DFT results

formula & space group & case & method & remark & result \\
\hline
cubic carbon & #227 & substitutional Ag, 1×10^20 uncharged defects per cm³, each with 3 unpaired electrons & PBEsol (partly with r²SCAN force constants) + T-matrix and Boltzmann transport & the same calculation in r2SCAN missed its lab check; leaves out scattering by the defect's spin or reorientation; from a small supercell, whose images affect the defect strongly & lattice thermal conductivity reduction at room temperature 78 %; increase in inverse thermal conductivity at room temperature 1.5 m K/kW \\
ZnInGaO4 & R3m & Si on Zn's site, ordered model, charge +2, no free-carrier scattering, 1e20 defects/cm³, averaged over directions & r²SCAN + T-matrix and Boltzmann transport & this method missed its lab check on dopants that give free carriers; the defect's scattering is probably a little low; the real, disordered material conducts heat much less well; probably a little high, from the phonon mesh & lattice thermal conductivity reduction at room temperature 28 %; increase in inverse thermal conductivity at room temperature 15 m K/kW \\
α-Ga2O3 & R-3c & Na on Ga's site, charge -2, no free-carrier scattering, 1e20 defects/cm³, averaged over directions & r²SCAN + T-matrix and Boltzmann transport & this method missed its lab check on dopants that give free carriers; the defect's scattering is probably a little low & lattice thermal conductivity reduction at room temperature 7.1 %; increase in inverse thermal conductivity at room temperature 4.7 m K/kW \\
zinc-blende InAs & F-43m & interstitial Si, charge +2, no free-carrier scattering, 1e20 defects/cm³ & PBEsol (partly with r²SCAN force constants) + T-matrix and Boltzmann transport & the same calculation in r2SCAN missed its lab check on dopants that give free carriers; the defect's scattering is probably a little low; the host's gap nearly or wholly closes in this functional & lattice thermal conductivity reduction at room temperature 34 %; increase in inverse thermal conductivity at room temperature 25 m K/kW \\
4H-carborundum & - & substitutional Er on the Si site, 4H, Si(k) site, q = -1, defect concentration 1×10²⁰ cm⁻³, free-carrier scattering neglected, directionally averaged & HSE06 (partly with r²SCAN force constants) + T-matrix and Boltzmann transport & the same calculation in r2SCAN missed its lab check on dopants that give free carriers; the defect's scattering is probably a little low; from a small supercell, whose images affect the defect strongly & lattice thermal conductivity reduction at room temperature 71 %; increase in inverse thermal conductivity at room temperature 5.2 m K/kW \\
cubic boron nitride & - & substitutional Sb on the B site, uncharged defects, concentration 1×10^20 cm^-3 & HSE06 (partly with r²SCAN force constants) + T-matrix and Boltzmann transport & the same calculation in r2SCAN missed its lab check; from a small supercell, whose images affect the defect strongly & lattice thermal conductivity reduction at room temperature 75 %; increase in inverse thermal conductivity at room temperature 3.3 m K/kW \\
sapphire (aluminum(III) oxide) & - & substitutional N on the O site, q = -1, defect density 1×10²⁰ cm⁻³, without phonon-carrier scattering, orientational average & HSE06 (partly with r²SCAN force constants) + T-matrix and Boltzmann transport & the same calculation in r2SCAN missed its lab check on dopants that give free carriers; the defect's scattering is probably a little low & lattice thermal conductivity reduction at room temperature 3.5 %; increase in inverse thermal conductivity at room temperature 0.96 m K/kW \\
rutile SnO2 & P42/mnm & interstitial H, charge +1, no free-carrier scattering, 1e20 defects/cm³, averaged over directions & HSE06 (partly with r²SCAN force constants) + T-matrix and Boltzmann transport & the same calculation in r2SCAN missed its lab check on dopants that give free carriers; the defect's scattering is probably a little low & lattice thermal conductivity reduction at room temperature 11 %; increase in inverse thermal conductivity at room temperature 2.5 m K/kW \\
zinc-blende Ge0.5Si0.5 & - & substitutional Pt on the Si site, modeled as ordered, uncharged defects at 1E20/cm³ & r²SCAN + T-matrix and Boltzmann transport & this method missed its lab check; may not be converged in the phonon mesh; rough, as its electronic state depends on the k-points; the real, disordered material conducts heat much less well; rough, as an atom is too loosely held to be harmonic & lattice thermal conductivity reduction at room temperature 87 %; increase in inverse thermal conductivity at room temperature 51 m K/kW \\
wurtzite AlN & P63mc & V on Al's site, charge +2, no free-carrier scattering, 1e20 defects/cm³, averaged over directions & PBEsol (partly with r²SCAN force constants) + T-matrix and Boltzmann transport & the same calculation in r2SCAN missed its lab check on dopants that give free carriers; the defect's scattering is probably a little low & lattice thermal conductivity reduction at room temperature 38 %; increase in inverse thermal conductivity at room temperature 2.0 m K/kW \\
wurtzite GaN & P63mc & interstitial H, charge +1, no free-carrier scattering, 1e20 defects/cm³, averaged over directions & HSE06 (partly with r²SCAN force constants) + T-matrix and Boltzmann transport & the same calculation in r2SCAN missed its lab check on dopants that give free carriers; the defect's scattering is probably a little low; rough, as an atom is too loosely held to be harmonic & lattice thermal conductivity reduction at room temperature 58 %; increase in inverse thermal conductivity at room temperature 5.8 m K/kW \\
cubic BAs & F-43m & Fe on B's site, charge +1, no free-carrier scattering, 1e20 defects/cm³ & r²SCAN + T-matrix and Boltzmann transport & this method missed its lab check on dopants that give free carriers & lattice thermal conductivity reduction at room temperature 88 %; increase in inverse thermal conductivity at room temperature 5.3 m K/kW \\
periclase (magnesium monoxide) & - & substitutional Au on the Mg site, 1E20 defects/cc, defect charge -1, free-carrier scattering off & HSE06 (partly with r²SCAN force constants) + T-matrix and Boltzmann transport & the same calculation in r2SCAN missed its lab check on dopants that give free carriers; the defect's scattering is probably a little low; may not be converged in the phonon mesh & lattice thermal conductivity reduction at room temperature 32 %; increase in inverse thermal conductivity at room temperature 8.4 m K/kW \\
cubic aluminum monophosphide & - & substitutional N on the P site, uncharged defects, concentration 1×10^20 cm^-3 & r²SCAN + T-matrix and Boltzmann transport & this method missed its lab check & lattice thermal conductivity reduction at room temperature 33 %; increase in inverse thermal conductivity at room temperature 4.6 m K/kW \\
germanium-I & - & substitutional Pb, uncharged defects, concentration 1×10^20 cm^-3 & HSE06 (partly with r²SCAN force constants) + T-matrix and Boltzmann transport & the same calculation in r2SCAN missed its lab check & lattice thermal conductivity reduction at room temperature 41 %; increase in inverse thermal conductivity at room temperature 11 m K/kW \\
diamond cubic elemental silicon & #227 & substitutional Tl, 1E20 defects/cc, defect charge -1, free-carrier scattering off & r²SCAN + T-matrix and Boltzmann transport & this method missed its lab check on dopants that give free carriers & lattice thermal conductivity reduction at room temperature 65 %; increase in inverse thermal conductivity at room temperature 11 m K/kW \\
cubic aluminium antimonide & - & substitutional P on the Al site, uncharged defects, concentration 1×10^20 cm^-3 & HSE06 (partly with r²SCAN force constants) + T-matrix and Boltzmann transport & the same calculation in r2SCAN missed its lab check; from a small supercell, whose images affect the defect strongly & lattice thermal conductivity reduction at room temperature 73 %; increase in inverse thermal conductivity at room temperature 40 m K/kW \\
monoclinic HfO2 & P21/c & As on Hf's site, charge -1, no free-carrier scattering, 1e20 defects/cm³, averaged over directions & r²SCAN + T-matrix and Boltzmann transport & this method missed its lab check on dopants that give free carriers; the defect's scattering is probably a little low; the host's anharmonic force constants fit less well than usual & lattice thermal conductivity reduction at room temperature 11 %; increase in inverse thermal conductivity at room temperature 9.0 m K/kW \\
beta-Si3N4 & P63/m & Be on Si's site, charge -2, no free-carrier scattering, 1e20 defects/cm³, averaged over directions & PBEsol (partly with r²SCAN force constants) + T-matrix and Boltzmann transport & the same calculation in r2SCAN missed its lab check on dopants that give free carriers; the defect's scattering is probably a little low; the change in the bonds probably reaches beyond the atoms calculated; this method makes the pure crystal's conductivity far too high; a defect's relative effect may be much too large & lattice thermal conductivity reduction at room temperature 20 % \\
bixbyite diindium trioxide & #206 & substitutional Sc on the In site, In(C2) site, charge q = 0, n_def = 1e20 cm⁻³ & PBEsol (partly with r²SCAN force constants) + T-matrix and Boltzmann transport & the same calculation in r2SCAN missed its lab check & lattice thermal conductivity reduction at room temperature 3.2 %; increase in inverse thermal conductivity at room temperature 2.6 m K/kW \\
zinc-blende AlAs & F-43m & P on As's site, neutral, 1e20 defects/cm³ & PBEsol (partly with r²SCAN force constants) + T-matrix and Boltzmann transport & the same calculation in r2SCAN missed its lab check & lattice thermal conductivity reduction at room temperature 28 %; increase in inverse thermal conductivity at room temperature 5.5 m K/kW \\
zinc-blende InP & F-43m & vacancy on In's site, charge -3, no free-carrier scattering, 1e20 defects/cm³ & PBEsol (partly with r²SCAN force constants) + T-matrix and Boltzmann transport & the same calculation in r2SCAN missed its lab check on dopants that give free carriers; the defect's scattering is probably a little low; the change in the bonds probably reaches beyond the atoms calculated; from a small supercell, whose images affect the defect strongly; a lower structure may have been missed; this charge state may not be the stable one & lattice thermal conductivity reduction at room temperature 76 %; increase in inverse thermal conductivity at room temperature 63 m K/kW \\
zinc-blende boron monophosphide & - & substitutional Sb on the P site, uncharged defects, concentration 1×10^20 cm^-3 & HSE06 (partly with r²SCAN force constants) + T-matrix and Boltzmann transport & the same calculation in r2SCAN missed its lab check & lattice thermal conductivity reduction at room temperature 69 %; increase in inverse thermal conductivity at room temperature 4.2 m K/kW \\
zinc-blende gallium monoarsenide & #216 & substitutional Pt on the Ga site, 1E20 defects/cc, defect charge -1, free-carrier scattering off & r²SCAN + T-matrix and Boltzmann transport & this method missed its lab check on dopants that give free carriers; the defect's scattering is probably a little low; rough, as its electronic state depends on the k-points; sensitive to a small gap between the defect's levels & lattice thermal conductivity reduction at room temperature 57 %; increase in inverse thermal conductivity at room temperature 31 m K/kW \\